formula	symmetry	case	theory	remark	result
HfN	Fm-3m	V in solid solution, rich limits from the elemental reference phases or the onset of spontaneous vacancy formation, neglecting secondary compound phases	r²SCAN	this method missed its lab check	equilibrium activation energy for diffusion by the Hf vacancy mechanism, relative to its most stable site (Hf-rich limit) 4.89 eV; N-rich equilibrium activation enthalpy of diffusion via V_Hf, with its most stable site as the zero of energy 4.01 eV
Si_2Ge≡Ge• dangling bond with added H, near the SiO2/relaxed Si0.5Ge0.5(001) interface	-	within Si0.5Ge0.5, 0.6 Å from interface no. 2	HSE	one site in one model; a lower structure may be missing; this method missed its lab check	detachment energy of hydrogen as a free atom, with the charge state staying at 0 3.17 eV; binding energy with respect to free atomic hydrogen (positive if favorable) for a Fermi level at the Si0.5Ge0.5 valence band edge 3.17 eV; H binding energy E_b (free-atom reference, positive if bound, E_F at Si0.5Ge0.5 midgap) 3.17 eV; energy gain on capture of a neutral H atom from vacuum (Fermi level at the Si0.5Ge0.5 conduction-band minimum, positive if exothermic) 2.72 eV
step in which adsorbed Al(CH3)3 and adsorbed RuF5 react to give adsorbed Al(CH3)3F and adsorbed RuF4 on Al/Ru-terminated RuAl(110)	-	-	harmonic transition-state theory on rev-vdW-DF2	this method missed its lab check on barriers; only an estimate, as no saddle converged	200 °C forward rate constant per site at unit coverages, log10(k/s⁻¹) 3.0; 300 °C forward rate constant per site at unit coverages, log10(k/s⁻¹) 4.5; 400 °C forward rate constant per site at unit coverages, log10(k/s⁻¹) 5.6
reaction of adsorbed Al(CH3)3F with adsorbed PtF5 to form adsorbed Al(CH3)2F and Pt(CH3)F5 on Pt(111)	-	-	RPBE//rev-vdW-DF2	a bond is so stretched that an adsorbate may be little more than its pieces; a lower minimum lies just before the saddle; only an estimate, as no saddle converged	activation barrier from reactants adsorbed at infinite separation 0.92 eV
gaseous Fe(CO)(NO)	-	name: carbonyl(nitrosyl)iron	binary-encounter-Bethe (BEB) theory on G0W0 levels//ωB97X-D3(BJ)	not checked against measurements; spin-contaminated	peak electron-impact total ionization cross section (TICS) 10.7 Å²; electron impact energy at maximum σ_ion 98 eV
IrSi	Pnma	point defect Fe_i	PBEsol on r2SCAN geometries	not checked against measurements	Fe defect formation energy (reference: elemental bulk Fe) 1.19 eV
(Ge, Sn)-codoped t-ZrO2 (P42/nmc) with dopants on 3.12% and 3.12% of cation sites, respectively	-	stress-free, Zr30GeSnO64 SQS supercell, one configuration	r2SCAN+rVV10	this method missed its lab check	mean static dielectric constant at fixed strain 44.1; lowest principal clamped static permittivity ε^S 18.7; intermediate principal component of the static permittivity tensor (clamped) 55.5; largest principal static relative permittivity ε^S 58.0
InF3(01-12) surface	-	reaction In(PEt3)* + 3 F* → In vacancy + InF3(PEt3)(g) at a top In atom (originally bonded to 6 F), 1.17 nm² surface cell	HSE06-D3(BJ)//r2SCAN+rVV10	not checked against measurements	energy change on desorption of the etch product 4.66 eV
SiH3Cl* → SiH2Cl* + H* on NbSi2(10-12), Si-terminated, 7.8 CH3O nm⁻² precoverage	-	surface cell area 1.53 nm²	harmonic transition-state theory on r2SCAN+rVV10//rev-vdW-DF2	the same calculation in rev-vdW-DF2 missed its lab check on clean surfaces' barriers; the surface itself rearranges; an adsorbed state may be short-lived; it may split as it lands; the layer rearranges into a higher form than its reference, and a lower one may exist; the barrier may be far too high, as the top wasn't joined to the reactant; no saddle, as the path falls straight to the products	log₁₀ of the forward rate constant k_f (s⁻¹) at 200 °C 1.3; log₁₀ of the forward rate constant k_f (s⁻¹) at 300 °C 2.9; log₁₀ of the forward rate constant k_f (s⁻¹) at 400 °C 3.9
zinc blende Zn0.67Mg0.33O with In on 12.5% of the cation sites and compensating vacancies on 6.25% of the cation sites	-	stress-free, one quasi-random Zn23Mg16In6O48 cell	r2SCAN+rVV10	-	Zn effective coordination number 3.9; mean interatomic distance from Zn to its bonded neighbors 1.967 Å; Mg effective coordination number 4.0; mean interatomic distance from Mg to its bonded neighbors 1.962 Å; In effective coordination number 4.3; mean interatomic distance from In to its bonded neighbors 2.092 Å
reaction Al(EtCp)(CH3)2* → Al(EtCp)(CH3)* + CH3* on Al-terminated Ni2Al3(10-11)	-	-	harmonic transition-state theory on RPBE//rev-vdW-DF2	the saddle has no imaginary mode on a rigid slab; the saddle is mainly another motion than the bond's breaking; further bonds break past the saddle	reactive sticking coefficient at 300 °C (log10) -3.9
InAlP2 (P-4m2) with 1.56% Si substitution for P (3.4×10²⁰ cm⁻³)	-	ordered alloy, neutral dopants in a periodic supercell, undoped r2SCAN lattice parameters	r²SCAN	not checked against measurements	mean linear strain ε_lin if the fixed-cell constraint were released 0.064 %; (c − c₀)/c₀ expected on cell optimisation 0.224 %; strain normal to the c axis if the cell were allowed to relax -0.016 %; linear lattice strain per unit dopant concentration 1.89 Å3; calculated shift in band-gap energy when only the dopants' lattice strain is included -0.005 eV